Simulation summary

K3BaSe2I (space group P4/mmm), at the lattice parameters of K3BaSe2Br by DFT-LDA => computed band gap 0.87 eV
wurtzite AlN (space group P63mc) by GW (G0W0 from PBEsol) => computed band gap 5.78 eV; vs expt.: band gap = 6.2 eV (wurtzite, 298 K)